Calculations on thermal ALD of iridium on the Ir(111) surface by sequential exposure to dicarbonyl(ethylcyclopentadienyl)iridium(I) and H2O2 (doses: 10 Pa for 2 s then 100 Pa for 10 s, with 5 s purges) with a mean-field microkinetic model on RPBE//rev-vdW-DF2 (worse than guessing on published processes) (remark: this model missed its lab check; the precursor already loosens a ligand as it lands; the model has no sink for the precursor's carbon, so any that stays limits growth; etching, with solid C favoured; that may be false, as this functional puts deposition too far uphill; etching may be this functional's error) yield a net Ir growth per cycle (200 °C) of -8.8 atoms/nm².